1. a-InGaZnO4 (cooling rate 270 K/ps), O atom (bonded to 1 In and 2 Ga; 3.52 Å from the defect) at an O vacancy with one H 3.6 Å away (charge -1; as H on metal; the missing O was bonded to 2 In and 1 Ga; the metals nearest to the vacant site are Zn at 1.5 Å, In at 1.9 Å, Zn at 2.1 Å, Zn at 2.6 Å and Ga at 3.0 Å): HSE06 on r2SCAN geometries (remark: such values missed their lab check; a learned potential made the glass; metals trap two of the electrons, and in HSE06 such forms are almost never as stable as charge +1; includes a lasting rearrangement of the glass) ¹⁷O QCC (C_Q) 3.38 MHz